PBE gives rhombohedral Pb4SnS2Se3 [R-3m] (remark: doubtful: the gap is so narrow that the bands may be inverted) a reciprocal of the direction-averaged inverse hole effective mass of 0.109 m_0.

PBEsol gives a neutral Cu-on-Cr antisite defect in monoclinic CuCrHfSe4 [P2/m] (cell size N_atoms = 28) a mean outward relaxation of the nearest neighbours around the defect of 0.034 Å and a largest host-atom relaxation distance of 0.268 Å.

PBEsol gives the (100) surface of Nb5V2 [C2/m] (13.9 Å film) a mean nearest-neighbor separation of 2.575 Å, a slab thickness between the outermost nuclei of 12.56 Å and a shortest interatomic distance d_min of 2.365 Å.

PBEsol predicts that the (010) surface of In3AlGaP5 [Cm] (6.0 Å film) has a valence band maximum below the vacuum level of 5.4 eV.

PET-OMAD-S (machine-learned potential) predicts that trigonal HfTi2N3 [P-3m1] has a B0 of 254 GPa.

PBEsol gives rhombohedral Ag3NbTe3S [R3m] a transverse elastic wave velocity in the polycrystal of 1.527 km/s and a ΘD (elastic) of 163.9 K.

PBE gives a freestanding sheet of In2Sb2TeSe5 (remark: doubtful) a conduction band minimum below the vacuum level of 4.9 eV.

PW91 predicts that a Ge atom occupying a Si lattice site (11-fold site) in rhombohedral Ti2Pd3Si2 [R3m] (25% Ge doping) has an electronic density of states near the Fermi level (within about 0.4 eV) of 0.456 states/eV per atom.

PBEsol gives the (110) surface of beta-brass (CuZn) (12.4 Å thick film) a workfunction of 4.8 eV.

LDA predicts that a neutral vacant Bi site (site 2 of 2) in trigonal GeBi4Te7 [P-3m1] (cell size N_atoms = 36) (remark: doubtful: the moment doesn't fit the electron count, so bands are partly filled on this k-mesh) has a net μ_spin per cell of 1.248 Bohr magnetons and a maximum site-projected spin moment of 0.117 Bohr magnetons.

PBEsol predicts that the (001) surface of MoCrSi2 [P21] (14.1 Å film) has a surface energy σ of 2.5 J m-2.

PBE0@PBE gives the rhombohedral ordered CsCl0.5I0.5 (11-20) surface [R-3m] (10.0 Å thick film) a calculated energy band gap of 5.4 eV.

PBEsol predicts that the (110) surface of Ta2RuCo [P4/mmm] (4.3 Å film) has an electronic density of states near the Fermi level (within about 0.2 eV) of 0.833 states/eV per atom.

MACE-MPA-0 (machine-learned potential) predicts that the (100) surface of güggenite (MgCu2O3) (8.1 Å thick film) has a surface energy σ of 0.8 J m-2.

SevenNet-l3i5 (machine-learned potential) gives rhombohedral Bi5SbNi6 [R32] an E_form of -0.1 eV atom⁻¹.

PBEsol predicts that trigonal Cu4InGa3O8 [P-3m1] has a B0 of 156 GPa.

PBE predicts that the monoclinic PtNi2 (010) surface [P21/m] (4.0 Å thick film) has a spin polarisation near the Fermi level of -80.99 % and a maximum site-projected spin moment of 0.931 Bohr magnetons.

PET-OMAD-S (machine-learned potential) gives InGa2Al2P5 [Imm2] a ΘD (elastic) of 394.6 K.

r2SCAN+SOC predicts that a neutral vacant Si site (site 3 of 4) in orthorhombic ordered Zr0.5Ti0.5Si2 [Amm2] (cell size N_atoms = 30) has an electronic density of states near the Fermi level (within about 0.4 eV) of 0.283 states/eV per atom.

PBE gives a (110)-oriented film of barium dichloride (about 10 Å thick, with calcium in place of the outermost barium) a conduction band minimum below the vacuum level of 2.2 eV.

PBEsol gives the orthorhombic Ta2WCN2 (010) surface [Amm2] (7.3 Å thick film) a mean nearest-neighbor separation of 2.128 Å, a slab thickness between the outermost nuclei of 5.746 Å and a shortest interatomic distance d_min of 2.041 Å.

PET-OMat-S (machine-learned potential) gives a Cl atom occupying a S lattice site in trigonal Pt3SSe5 [P3m1] (1 out of 4) (remark: doubtful: it includes the strain energy of another functional's geometry) a substitution energy E_sub of 0.0 eV.

PBE predicts that rhombohedral LuScSbBi [R3m] has an a of 4.283 Å, a lattice parameter c of 21.02 Å, a crystal density of 8.215 g/cm3, a mean nearest-neighbor separation of 2.998 Å and a shortest interatomic distance d_min of 2.967 Å.

r2SCAN predicts that a freestanding sheet of hexagonal boron monoarsenide [P63/mmc] (1-layer-thick film) (remark: doubtful: it includes the strain energy of another functional's geometry) has an E_form of 0.3 eV atom⁻¹.